Computed values

| compound | symmetry | theory | remark | result |
|---|---|---|---|---|
| Pd5Cu2In2 | Cmmm | r2SCAN meta-GGA | - | ΔE vs. competing phases 27 meV per atom; DOS at EF 0.26 per eV per atom |
| Mg1 O7 Pd3 | R-3 | r2SCAN meta-GGA | - | ΔE vs. competing phases 66 meV per atom |
| Mg3In2GaAs3Se3 | Pmm2 | HSE06 hybrid DFT | - | ΔE vs. competing phases 47 meV per atom |
| Ag6 Se1 Tl1 | Cmcm | r²SCAN+rVV10 | - | ΔE vs. competing phases 19 meV per atom; DOS at EF 0.21 per eV per atom |
| Cu1 Fe2 S4 Zn1 | I-42m | r2SCAN meta-GGA | - | ΔE vs. competing phases 48 meV per atom; DOS at EF 0.63 per eV per atom |
| rhombohedral PbZrO3 | R3c | r2SCAN meta-GGA | with spin-orbit coupling | ΔE vs. competing phases 48 meV per atom |
| In1 Mo1 S2 | R-3m | r²SCAN+rVV10 | - | ΔE vs. competing phases 33 meV per atom; DOS at EF 0.21 per eV per atom |
| Mn1 O15 Pb5 Ti4 | P4 | r2SCAN meta-GGA | with spin-orbit coupling | ΔE vs. competing phases 33 meV per atom |
| Ga1 Ge1 Nd1 O6 Sr1 | P-1 | r2SCAN meta-GGA | - | ΔE vs. competing phases 32 meV per atom |
| Ge1 Se2 Si1 | P21/m | r²SCAN+rVV10 | - | ΔE vs. competing phases 108 meV per atom; E_coh 3.84 eV per atom |
| BeSiN2 | P-4m2 | HSE06 hybrid DFT | - | ΔE vs. competing phases 10 meV per atom |
| Be3 Cu1 Ga1 O5 | R3m | r2SCAN meta-GGA | - | ΔE vs. competing phases 41 meV per atom; E_coh 5.56 eV per atom |
| In22 O32 Sn1 Zn1 | R3m | r²SCAN+rVV10 | with spin-orbit coupling | ΔE vs. competing phases 131 meV per atom |
| Ir2 O6 Pt1 Sr1 | Cmmm | r2SCAN meta-GGA | - | ΔE vs. competing phases 33 meV per atom; DOS at EF 0.53 per eV per atom |
| Bi1 Cd1 Rh1 | F-43m | r²SCAN+rVV10 | with spin-orbit coupling | ΔE vs. competing phases 105 meV per atom |
| Ba1 Ge1 Sn1 | Pnma | r2SCAN meta-GGA | - | ΔE vs. competing phases 41 meV per atom |
| Al1 Ga1 Na4 O10 Ta2 | Pmc21 | r2SCAN meta-GGA | - | ΔE vs. competing phases 22 meV per atom |
| Ge1 O5 Sb2 | Cmc21 | r²SCAN+rVV10 | with spin-orbit coupling | ΔE vs. competing phases 61 meV per atom |
| Mg8 Mn2 Ni3 O13 | P1 | r²SCAN+U | - | ΔE vs. competing phases 21 meV per atom |
| Mo4 Se8 Sn1 Tc2 | P-1 | r²SCAN+rVV10 | - | ΔE vs. competing phases -10 meV per atom |
| Ag2 Li4 Po1 Te2 | P-3m1 | r²SCAN+D4 | with spin-orbit coupling | ΔE vs. competing phases 73 meV per atom |
| Cd3 Mn1 O4 | I4/mmm | r²SCAN+U | - | ΔE vs. competing phases 22 meV per atom |
| Bi1 Sb3 Zn2 | P41 | r²SCAN+rVV10 | with spin-orbit coupling | ΔE vs. competing phases 55 meV per atom |
| Sc3 Tc16 Zn1 Zr4 | P3m1 | r2SCAN meta-GGA | - | ΔE vs. competing phases 36 meV per atom; DOS at EF 0.90 per eV per atom |
| Ge2 Sb2 Se4 Te1 | P-3m1 | HSE06+D3 | - | ΔE vs. competing phases 41 meV per atom |
| TaSi2P4 | R3m | r²SCAN+D4 | - | ΔE vs. competing phases 58 meV per atom; DOS at EF 0.30 per eV per atom |
| Ag1 Ba1 Cu1 Si1 Te4 | P31 | r2SCAN meta-GGA | - | ΔE vs. competing phases 18 meV per atom |
| Ga2 Nb3 Tc4 | I4/mmm | r2SCAN meta-GGA | - | ΔE vs. competing phases 1 meV per atom; E_coh 5.93 eV per atom; DOS at EF 0.44 per eV per atom |
| Cl6 Cs2 In1 Sb1 | Fm-3m | rev-vdW-DF2 | with spin-orbit coupling | ΔE vs. competing phases 83 meV per atom |
| Au1 Sb1 Te1 | C2/c | r²SCAN+rVV10 | - | ΔE vs. competing phases -37 meV per atom |
| Al6 O12 Pb4 Te1 | I-43m | r2SCAN meta-GGA | with spin-orbit coupling | ΔE vs. competing phases 48 meV per atom |
| B3 Gd1 O6 | P-1 | r2SCAN meta-GGA | - | ΔE vs. competing phases 48 meV per atom |